Calculated properties

Compound	Symmetry	Functional	Enthalpy of mixing ΔH_mix from the Amm2 end members In4P3As and Ga4P3As [meV atom⁻¹]
orthorhombic InGa3P3As	Amm2	PET-MAD-S 1.6 (machine-learned potential)	38.81